formula, space group, method, remark, formation energy referenced to the P-3m1 phases of Ba3P2S8 and Ba3As2S8 [meV/atom]
Ba3AsPS8, P3m1, GGA-PBEsol, doubtful: the cell and its end members may not have kept one structure, 1.933